Calculated properties

When a Zn_Ca⁰ center in Zn3MgCa2 in P63/mmc (36-atom cell) is calculated with LDA, the density of states within about 0.4 eV of the Fermi energy is 0.535 states/eV per atom. When the CuAg9(101) surface in P4/mmm (8.5 Å film) is calculated with HSEsol (remark: doubtful: it includes the strain energy of another functional's geometry), the specific surface energy is 1.16 J/m2. We ran r²SCAN on a V_Al⁰ center in Al2CuYb in C2/m (36-atom cell) and found that its density of states within about 0.4 eV of the Fermi energy is 0.376 states/eV per atom. When the ZnCdMg2Se4(11-20) surface in P3m1 (4.2 Å film) is calculated with GGA-PBEsol, the specific surface energy is 0.34 J/m2. We ran r2SCAN+rVV10 on a S_Te⁰ center (site 1 of 6) in Zn2Cd5STe6 in P1 (28-atom cell, from the pure elements) (remark: doubtful: it includes the strain energy of another functional's geometry) and found that its E_form is -0.50 eV. When the Co2LaAs2(101) surface in I4/mmm (3.7 Å film) is calculated with WC, the theoretical bandgap energy is 0.00 eV. We ran r2SCAN+SOC on a V_Sn⁰ center (site 2 of 6) in Si7GeSn6 in Imm2 (28-atom cell, from the pure elements) (remark: doubtful: it includes the strain energy of another functional's geometry) and found that its E_form is 2.10 eV. We ran HSE on AlRu4Hf3 in Pmmm and found that its density of states within about 0.4 eV of the Fermi energy is 0.253 states/eV per atom, its shear modulus (VRH average) is 114.0 GPa, its modulus of elasticity (Hill average) is 290.8 GPa, its Hill-averaged Poisson ratio is 0.276, its aggregate compressional wave velocity VP is 5.406 km s⁻¹ and its shear sound speed (polycrystalline) is 3.007 km s⁻¹. We ran PET-MAD-S 1.6 (machine-learned potential) on Al3Rh2Ir in P4/mmm and found that its bulk modulus B0 is 181 GPa. We ran r²SCAN on the (11-20) surface of Ba6IrPt in R-3 (11.4 Å film) and found that its work function Φ is 2.18 eV. We ran r²SCAN on Zr2Ni2Ge3 in P21/m and found that its cell parameter a is 3.947 Å, its cell parameter along the b axis is 6.554 Å and its lattice parameter c is 8.740 Å. We ran r²SCAN on In2AlFe3Co6 in Immm and found that its net spin moment is 1.34 Bohr magnetons per atom.